Simulation summary

1. clean silicon (100) surface with p(2×2) dimer buckling, band of the antisymmetric C-H stretch of CH3 bonded to N (mixed with the C-H stretch of CH3 bonded to N; the lower in wavenumber of 2 such; 2 modes per cell) at the reacting site after the step HfCp(NMe2)3 → Hf(C5H5)(NMe2)2* + NMe2*, 1.2 nm² cell: rev-vdW-DF2 (remark: the product may have lower forms) ω_harm (intensity-weighted mean) 2904 cm^-1
2. α-cristobalite SiO2(101) surface with 4.9 single silanol groups per nm², band of the O-C stretch of CH2 bonded to C and O (mixed with the C-C stretch of CH3 bonded to C; the 3rd highest in wavenumber of 3 such; one mode per cell) at the reacting site after the step O-H* + Hf(OEt)4 → O-Hf(OEt)3* + EtOH, 1.6 nm² cell: PBEsol (remark: such values missed their lab check in r2SCAN+rVV10; the product may have lower forms) harmonic vibrational wavenumber ν̃ 1072 cm^-1
3. clean Ir(111), band of the rock of CH3 bonded to Al (mixed with the Al-C stretch of CH3 bonded to Al; 2 modes per cell) at the reacting site before the step Cl* + AlMe2* → AlMe2Cl (earlier: AlMe2Cl monomer dissociates at its bond to Cl), 1.0 nm² cell: rev-vdW-DF2 (remark: such values missed their lab check in r2SCAN+rVV10) ω_harm (intensity-weighted mean) 645 cm^-1
4. hydroxyl-covered (0001) face of alpha-Al2O3 with 15.3 bridged OH groups/nm², gain peak (mostly the bend of OH bonded to two Al and Hf) in the infrared difference spectrum (after less before, reacting groups only, field normal to the surface, 20 cm-1 line width) of the step O-H* + HfBr4 → O-HfBr3* + HBr, 1.4 nm² cell: r2SCAN+rVV10 (remark: such values missed their lab check in r2SCAN+rVV10; the product may have lower forms) harmonic vibrational wavenumber ν̃ 1112 cm^-1
5. hydroxyl-terminated monoclinic HfO2(-111) with 2.3 terminal and 2.3 bridged OH per nm², band of the O-H stretch of OH bonded to Hf (one mode per cell) at the reacting site before the step O-H* + AlEt3 → O-AlEt2* + C2H6, 1.3 nm² cell: rev-vdW-DF2 (remark: such values missed their lab check in r2SCAN+rVV10) harmonic vibrational wavenumber ν̃ 3684 cm^-1
6. zincblende Si0.5Ge0.5, vacancy–B complex (V_Si–B_Si), an ordered alloy, charge 0, Cs symmetry, local vibrational mode: the highest of 3: PBEsol at r2SCAN's lattice (remark: the cell may be too small; may depend on the cell's size and k-points) ω_harm 563 cm^-1
7. clean Ru(0001), band of the bend of CH bonded to two C and O (2 modes per cell) at the reacting site after the step AlMe2(OiPr) → AlMe(OiPr)* + Me*, 1.0 nm² cell: rev-vdW-DF2 (remark: such values missed their lab check in r2SCAN+rVV10; the product may have lower forms) ω_harm (intensity-weighted mean) 1302 cm^-1
8. cubic gallium(III) arsenide, Si–O complex (Si_As–O_As), charge 0, Cs symmetry, local vibrational mode: the 6th highest of 6: r²SCAN (remark: may lie within the host's longitudinal optical band) ω_harm 289 cm^-1